compound  space group  case  method  remark  result
Ga3Sn  Pm-3m  -  GGA-PBEsol  -  free-carrier plasma energy averaged over all directions 11.46 eV; mean ρ_0 × λ over crystal directions 5.825 10⁻¹⁶ Ω m²
Ge3Te  P4/mmm  -  r²SCAN  -  free-carrier plasma energy averaged over all directions 7.858 eV; bare in-plane plasma frequency ω_p,ab 7.579 eV; intraband plasma energy for polarisation parallel to the c axis 8.389 eV; mean ρ_0 × λ over crystal directions 10.63 10⁻¹⁶ Ω m²; ρλ perpendicular to the c-axis 11.32 10⁻¹⁶ Ω m²; product of resistivity and electron mean free path along the c direction 9.466 10⁻¹⁶ Ω m²
TaTi2W3  Amm2  -  GGA-PBEsol  doubtful  free-carrier plasma energy averaged over all directions 5.727 eV
Sr2PtZnN  P4/mmm  lattice parameters set to Sr2NiZnN values  GGA-PBEsol  -  free-carrier plasma energy averaged over all directions 5.228 eV; bare in-plane plasma frequency ω_p,ab 4.358 eV; intraband plasma energy for polarisation parallel to the c axis 6.634 eV; mean ρ_0 × λ over crystal directions 11.61 10⁻¹⁶ Ω m²; ρλ perpendicular to the c-axis 17.15 10⁻¹⁶ Ω m²; product of resistivity and electron mean free path along the c direction 7.054 10⁻¹⁶ Ω m²
BaZn2Sn3  P6/mmm  -  r²SCAN  -  free-carrier plasma energy averaged over all directions 6.723 eV; bare in-plane plasma frequency ω_p,ab 6.651 eV; intraband plasma energy for polarisation parallel to the c axis 6.864 eV; mean ρ_0 × λ over crystal directions 12.05 10⁻¹⁶ Ω m²; ρλ perpendicular to the c-axis 12.45 10⁻¹⁶ Ω m²; product of resistivity and electron mean free path along the c direction 11.33 10⁻¹⁶ Ω m²
Ru2Rh  C2/c  lattice parameters set to Ru2Ni values  r²SCAN  doubtful  free-carrier plasma energy averaged over all directions 6.816 eV
LaZnSn2Si  I4mm  -  GGA-PBEsol  -  free-carrier plasma energy averaged over all directions 5.598 eV; bare in-plane plasma frequency ω_p,ab 6.638 eV; intraband plasma energy for polarisation parallel to the c axis 2.425 eV; mean ρ_0 × λ over crystal directions 14.14 10⁻¹⁶ Ω m²; ρλ perpendicular to the c-axis 10.33 10⁻¹⁶ Ω m²; product of resistivity and electron mean free path along the c direction 53.89 10⁻¹⁶ Ω m²
SrZn3Si  I4mm  -  r²SCAN  -  free-carrier plasma energy averaged over all directions 5.410 eV; bare in-plane plasma frequency ω_p,ab 5.329 eV; intraband plasma energy for polarisation parallel to the c axis 5.569 eV; mean ρ_0 × λ over crystal directions 14.84 10⁻¹⁶ Ω m²; ρλ perpendicular to the c-axis 15.16 10⁻¹⁶ Ω m²; product of resistivity and electron mean free path along the c direction 14.22 10⁻¹⁶ Ω m²